DFT results

Calculations on Rb2PdHg2Cl8 in C2/m (under +0.75% shear between [010] and [001]) with DFT (r2SCAN) (remark: without LO-TO splitting) yield a highest-frequency Γ mode without LO–TO splitting of 342 cm^-1.
Calculations on ordered W0.5Mo0.5Pt in P4/mmm (lattice fixed to that of WMoRh2) with PET-OMat-S (machine-learned potential) (remark: without LO-TO splitting) yield a highest-frequency Γ mode without LO–TO splitting of 233 cm^-1.